{"formula": "elementary step CH3C(CH2)O* + * → CH3CCH2* + O* on Mo(110)", "xc": "harmonic transition-state theory on RPBE//rev-vdW-DF2", "log10(kf/s⁻¹) at 200 °C": 6.4, "log10(kf/s⁻¹) at 300 °C": 7.6, "log10(kf/s⁻¹) at 400 °C": 8.5, "log10 of the reverse rate constant in s⁻¹ at 300 °C, per site at unit coverages": -5.5}
{"formula": "the reaction HCOOH* → COOH* + H* on Ru(0001) precovered with 1.3 (EtCp) per nm²", "case": "1.59 nm² cell", "xc": "harmonic transition-state theory on RPBE//rev-vdW-DF2", "log10(kf/s⁻¹) at 200 °C": 7.9, "log10(kf/s⁻¹) at 300 °C": 8.7, "log10(kf/s⁻¹) at 400 °C": 9.2, "log10 of the reverse rate constant in s⁻¹ at 300 °C, per site at unit coverages": 4.3}
{"formula": "reaction of adsorbed N,N'-dimethylacetamidinate with adsorbed CH3OH to give adsorbed N,N'-dimethylacetamidine and adsorbed CH3O on Ir(111)", "case": "HMe-amd: N,N'-dimethylacetamidine, Me-amd: N,N'-dimethylacetamidinate", "xc": "harmonic transition-state theory on rev-vdW-DF2", "remark": "this method missed its lab check on barriers", "log10 of the forward rate constant in site⁻¹ s⁻¹ at 200 °C and unit coverages": 8.0, "log10 of the forward rate constant in site⁻¹ s⁻¹ at 300 °C and unit coverages": 8.5, "log10 of the forward rate constant in site⁻¹ s⁻¹ at 400 °C and unit coverages": 9.0}
{"formula": "surface decomposition of SiBr3Cl* to SiBr2Cl* + Br* on the Si termination of TaSi2(10-12)", "xc": "harmonic transition-state theory on RPBE//rev-vdW-DF2", "remark": "the reactant is unbound in this method, so this means little", "log10(kf/s⁻¹) at 200 °C": 6.5, "log10(kf/s⁻¹) at 300 °C": 7.6, "log10(kf/s⁻¹) at 400 °C": 8.4}
{"formula": "SiI2OH* → SiI2* + OH* on Si-terminated tetragonal MoSi2(112)", "xc": "harmonic transition-state theory on RPBE//rev-vdW-DF2", "remark": "the saddle is mainly another motion than the bond's breaking", "log10(kf/s⁻¹) at 200 °C": 10.2, "log10(kf/s⁻¹) at 300 °C": 10.6, "log10(kf/s⁻¹) at 400 °C": 10.8}
{"formula": "scission of surface-bound CH3C(O)CHC(O)O into surface-bound CH3C(CH)O and CO2 on Cu(111)", "xc": "harmonic transition-state theory on rev-vdW-DF2", "remark": "this method missed its lab check on barriers", "log10(kf/s⁻¹) at 200 °C": 6.0, "log10(kf/s⁻¹) at 300 °C": 7.4, "log10(kf/s⁻¹) at 400 °C": 8.4, "log10 of the reverse rate constant in s⁻¹ at 300 °C, per site at unit coverages": 5.7}
{"formula": "reaction Al(acac)(CH3)* → Al(acac)* + CH3* on Rh(211)", "case": "acac: acetylacetonate", "xc": "harmonic transition-state theory on optB88-vdW//rev-vdW-DF2", "remark": "the same calculation in rev-vdW-DF2 missed its lab check on barriers", "log10(kf/s⁻¹) at 200 °C": 12.3, "log10(kf/s⁻¹) at 300 °C": 12.5, "log10(kf/s⁻¹) at 400 °C": 12.6, "log10 of the reverse rate constant in s⁻¹ at 300 °C, per site at unit coverages": 8.3}
{"formula": "the reaction Al(CH3)F2* → Al(CH3)F* + F* on Al/Ir-terminated IrAl(110)", "xc": "harmonic transition-state theory on optB88-vdW//rev-vdW-DF2", "remark": "the same calculation in rev-vdW-DF2 missed its lab check on barriers", "log10(kf/s⁻¹) at 200 °C": 6.0, "log10(kf/s⁻¹) at 300 °C": 7.3, "log10(kf/s⁻¹) at 400 °C": 8.2, "log10 of the reverse rate constant in s⁻¹ at 300 °C, per site at unit coverages": 12.4, "common logarithm of the reaction probability per molecule striking the surface from the gas at 300 °C": 0.0}
{"formula": "the reaction Ni(iPr-dad)2* → Ni(CH3CH(CH3)NCHCNCH(CH3)CH3)(iPr-dad)* + H* on Si-terminated NiSi2(111)", "case": "iPr-dad: 1,4-diisopropyl-1,4-diazabutadiene", "xc": "harmonic transition-state theory on optB88-vdW//rev-vdW-DF2", "remark": "the same calculation in rev-vdW-DF2 missed its lab check on barriers", "log10(kf/s⁻¹) at 200 °C": 0.4, "log10(kf/s⁻¹) at 300 °C": 2.6, "log10(kf/s⁻¹) at 400 °C": 4.1, "log10 of the reverse rate constant in s⁻¹ at 300 °C, per site at unit coverages": -15.7, "common logarithm of the reaction probability per molecule striking the surface from the gas at 300 °C": -3.6}
{"formula": "step in which adsorbed CH2CCH and adsorbed O react to give adsorbed CHCCH and adsorbed OH on W(110)", "xc": "harmonic transition-state theory on RPBE//rev-vdW-DF2", "log10 of the forward rate constant in site⁻¹ s⁻¹ at 200 °C and unit coverages": -5.3, "log10 of the forward rate constant in site⁻¹ s⁻¹ at 300 °C and unit coverages": -2.1, "log10 of the forward rate constant in site⁻¹ s⁻¹ at 400 °C and unit coverages": 0.2, "log10 of the reverse rate constant in s⁻¹ at 300 °C, per site at unit coverages": 8.1}